Calculated properties

PET-OMAD-S (machine-learned potential) gives ordered Ga<sub>0.75</sub>Al<sub>0.25</sub>N (Pm, #6) (at a pressure of 16 GPa) a mean atomic volume of 10.4 Å³/atom. rigid-ion Morse (force field) gives SnSi<sub>2</sub>O<sub>6</sub> (C2, #5) ((010) biaxial strain, ε = +1.2%) a strain energy of 0.912 meV atom⁻¹ and a direction-averaged in-plane stress σ<sub>ip</sub> (positive for tension) of 0.859 GPa.